First-principles data

Within DFT (r2SCAN), a Si dangling bond (backed by two C and one N) with added SH near the interface of nitrided SiO2 on 4H-SiC(11-20) (interface 2, depth 0.7 Å on the 4H-SiC side) (remark: one site in one model; this method missed its lab check) is found to have a S–H interatomic distance, q = 0 of 1.348 Å, a S-H stretch harmonic vibrational frequency in the 0 charge state of 2566 cm-1, an anharmonic ν̃(S–H) stretch, charge state 0 of 2423 cm-1, a S-D stretch frequency in the harmonic approximation, charge state 0 of 1842 cm-1 and an anharmonic S-D stretching frequency, charge state 0 of 1769 cm-1.